trigonal Y3ScO6 [P3m1], constrained to the La3ScO6 lattice
functional: DFT (PBEsol)
electron effective mass m*: 1.23 m0

CsPbCl2Br [P4/mmm]
functional: DFT (PBE)
electron effective mass m*: 0.22 m0

normal spinel magnesium orthotitanate
functional: rev-vdW-DF2
remark: doubtful
electron effective mass m*: 2.78 m0

elpasolite cesium sodium yttrium chloride
functional: DFT (PBE)
electron effective mass m*: 1.69 m0

rhombohedral La2ScAlO6 [R-3]
functional: DFT-LDA
remark: doubtful
electron effective mass m*: 2.30 m0

Al3B3N5P [Cm]
functional: DFT (PBEsol)
electron effective mass m*: 0.48 m0

trigonal ScCu2GaO4 [P-3m1]
functional: WC
electron effective mass m*: 0.46 m0

BiPTa2O4S4, 2D slab
functional: LAK
electron effective mass m*: 0.72 m0